Calculated properties

## the reactant complex of the gas-phase reaction WCl5 + Si(NH2)4 → W(NHSi(NH2)3)Cl4 + HCl, doublet; second reactant: a molecular model of an amino group; surface modeled: silicon nitride
r2SCAN-D4//ωB97X-D3(BJ) results
remark: not checked against measurements; strong spin-orbit coupling is left out
enthalpy change from the free reactants at 298 K: -120.4 kJ mol⁻¹

## reactant complex of the gas-phase ligand exchange MoHCp(CO)3 + AlH3 → MoH2(CO)3 + AlH2Cp, singlet state
PBE0-D3(BJ)//ωB97X-D3(BJ) results
remark: not checked against measurements
enthalpy change from the free reactants at 298 K: -47.9 kJ mol⁻¹

## reactant complex (RC) for CH3CH2OH + Si(NH2)4 → NH3 + Si(NH2)3(OCH2CH3) in the gas phase, singlet; second reactant: a molecular model of an amino group; surface modeled: silicon nitride
r2SCAN-D4//ωB97X-D3(BJ) results
remark: not checked against measurements
enthalpy change from the free reactants at 298 K: -30.8 kJ mol⁻¹

## the reactant complex of the gas-phase ligand exchange MoOCl4 + AlH(CH3)2 → MoH(O)Cl3 + Al(CH3)2Cl, singlet
ωB97M-V//ωB97X-D3(BJ) results
remark: not checked against measurements
enthalpy change from the free reactants at 298 K: -37.0 kJ mol⁻¹

## intermediate of the gas-phase abstraction NiCl2 + CH3 → NiCl + CH3Cl, doublet, with both the old and the new bonds
PBE0-D3(BJ)//ωB97X-D3(BJ) results
remark: not checked against measurements; spin-contaminated
enthalpy change from the free reactants at 298 K: -95.2 kJ mol⁻¹

## initial complex formed between SiCl(CH3)3 and SiH2 in the gas phase en route to the insertion product CH3SiH2SiCl(CH3)CH3, singlet state
PW6B95-D3(BJ)//ωB97X-D3(BJ) results
remark: not checked against measurements
enthalpy change from the free reactants at 298 K: -51.0 kJ mol⁻¹

## an intermediate of the gas-phase oxidative addition Mo(CH2CHCH2)Cp(CO) + Si2H6 → Mo(CH2CHCH2)(SiH3)2Cp(CO), singlet, with both the old and the new bonds
r2SCAN-D4//ωB97X-D3(BJ) results
remark: not checked against measurements
enthalpy change from the free reactants at 298 K: -134.8 kJ mol⁻¹

## the product complex of the gas-phase reaction Si(CH3)2(N(CH3)2)2 + Si(O)(OSiH3)3 → Si(CH2)(CH3)(N(CH3)2)2 + Si(OH)(OSiH3)3, doublet; second reactant: a molecular model of a non-bridging oxygen, which is an Si-O radical; surface modeled: silica
PBE0-D3(BJ)//ωB97X-D3(BJ) results
remark: not checked against measurements
enthalpy change from the free reactants at 298 K: -138.4 kJ mol⁻¹

## the reactant complex of the gas-phase abstraction Al(CH3)2Cl + CH3 → Al(CH3)2 + CH3Cl, doublet
r2SCAN-D4//ωB97X-D3(BJ) results
remark: not checked against measurements
enthalpy change from the free reactants at 298 K: -33.9 kJ mol⁻¹

## gas-phase complex formed between Al(CH3)3 and Si(NH2)4 before they react to yield Al(NHSi(NH2)3)(CH3)2 and CH4, singlet; second reactant: a molecular model of an amino group; surface modeled: silicon nitride
PW6B95-D3(BJ)//ωB97X-D3(BJ) results
remark: not checked against measurements
enthalpy change from the free reactants at 298 K: -102.7 kJ mol⁻¹

## reactant complex (RC) for WCl5 + Si(NH2)4 → W(NH2)Cl4 + SiCl(NH2)3 in the gas phase, doublet; second reactant: a molecular model of an amino group; surface modeled: silicon nitride
PBE0-D3(BJ)//ωB97X-D3(BJ) results
remark: not checked against measurements; strong spin-orbit coupling is left out
enthalpy change from the free reactants at 298 K: -126.4 kJ mol⁻¹

## intermediate of the gas-phase ligand exchange Cu(Me-amd) + SiH3N(CH3)2 → Cu(N(CH3)2) + SiH3N(C(CH3)(NCH3))(CH3), singlet, with both the old and the new bonds; Me-amd: N,N'-dimethylacetamidinate
PW6B95-D3(BJ)//ωB97X-D3(BJ) results
remark: not checked against measurements
enthalpy change from the free reactants at 298 K: -108.4 kJ mol⁻¹